Calculated properties

monoclinic HfO2 (P21/c), Sr on Hf's site next to a vacancy of O, charge -1, spin 1/2, on the O site with 3 Hf at a mean 2.08 Å, about C1 symmetry, nucleus: O with 4 Hf at 2.17 to 2.28 Å, 2.18 Å from the atom with the most spin by DD-PBE0 on HSE06 geometries → isotropic part of the ¹⁷O hyperfine tensor -23.1 MHz, electron–nuclear dipolar coupling constant T for ¹⁷O (A∥ = A_iso + 2T) -5.78 MHz, ¹⁷O quadrupole coupling constant 0.65 MHz, net spin within the atom's Voronoi cell 0.090 electrons